Calculated properties

crystal; system; theory; remark; initial-state ΔBE(O 1s) vs. the O mean in the defect-free film [eV]; ΔEB(O 1s, initial state) with respect to the same site in the defect-free cell [eV]
amorphous InGaZnO4 cooled from the melt at 3 K/ps; "O atom (bonded to 2 In and 2 Ga; to 2 In and 1 Ga without the defect; 3.32 Å from the defect) at an O vacancy holding one H (charge -1; as H on metal; the missing O was bonded to 1 In and 2 Ga; nearest metals Ga at 1.6 Å, In at 1.6 Å, Ga at 2.2 Å, In at 3.1 Å and Ga at 3.6 Å)"; r2SCAN meta-GGA; "not checked against measurements; a learned potential made the glass; metals trap two of the electrons, and in HSE06 such forms are almost never as stable as charge +1; without the cell's charged background, about 0.2 eV higher per unit of positive charge; with the core hole its sign may differ"; -0.32; 0.09